HfCr2CP in Cmcm / DFT-r2SCAN / Weiss temperature θW: -42 K
LiHC2O2 in P-1, #2, holes / HSE06 with spin–orbit coupling / thermopower at 900 K for a doping level of 1e+18 cm⁻³: 785 uV/K / thermopower at 900 K for a doping level of 1e+19 cm⁻³: 587 uV/K / thermopower at 900 K for a doping level of 1e+20 cm⁻³: 388 uV/K / thermopower at 900 K for a doping level of 1e+21 cm⁻³: 185 uV/K
Nb5Pd4Au in P4/mmm, #123, 197Au Mössbauer resonance / DFT-r2SCAN / quadrupolar splitting for Au: -2.00 mm/s / electric field gradient Vzz at Au: -18.8 ×10²¹ V/m² / EFG asymmetry (Au): 0.00
bcc Nb / SCAN / shear modulus of a randomly oriented polycrystal: 16.8 GPa / effective isotropic Young modulus Y: 48.8 GPa; vs measured: shear modulus = 37.5 GPa (bcc), Young's modulus = 105 GPa (bcc, 298 K)
CoTi2S4 in C2/m, neutral Ti vacancy, Ti-rich / DFT-r2SCAN (remark: ends as Co on Ti's site, 4.5 Å from a vacancy of Co) / defect formation energy: 3.48 eV
Sr7Hf(BO3)6 in R-3, #148, hafnium-site niobium / r2SCAN with HSE06 band edges / (0/+1) charge transition level above the VBM: 3.51 eV / (0/+1) charge transition level below the CBM: 2.61 eV / (−1/0) charge transition level above the VBM: 4.42 eV / (−1/0) charge transition level below the CBM: 1.71 eV / (−2/−1) charge transition level above the VBM: 5.24 eV / (−2/−1) charge transition level below the CBM: 0.88 eV
ErIr3B2 in P6/mmm / DFT-HSE06 / intrinsic S at T = 300 K (DOS scattering model): -7 uV/K / intrinsic S at T = 600 K (DOS scattering model): -11 uV/K / intrinsic S at T = 900 K (DOS scattering model): -14 uV/K
KNaNdTaO5 in P4/nmm, #129, tantalum-site tungsten / r2SCAN with HSE06 band edges / zero-phonon line energy E_ZPL for capture of a hole by the defect with charge 0: 3.98 eV